According to LAK on r2SCAN geometries, an O atom (bonded to 2 In and 1 Ga; 3.88 Å from the defect) at interstitial H (charge -1; as a hydroxyl; nearest metals Ga at 2.4 Å, In at 2.5 Å, Zn at 2.6 Å, In at 2.7 Å and Zn at 2.7 Å) in amorphous InGaZnO4 (cooled at 270 K/ps) (remark: such values missed their lab check; a learned potential made the glass; it may ionize in a larger cell; metals trap two of the electrons, and in HSE06 such forms are almost never as stable as charge +1; includes a lasting rearrangement of the glass) has a ¹⁷O quadrupolar coupling constant C_Q of 4.97 MHz.